formula; space group; case; functional; surface energy [J/m2]
Zr₅NO₂; C2/c; (100) surface plane, slab thickness = 10.1 Å; DFT (PBEsol); 2.3
LiBeAs; P63mc; (11-20) surface, 9.6 Å film; DFT (PBEsol); 0.9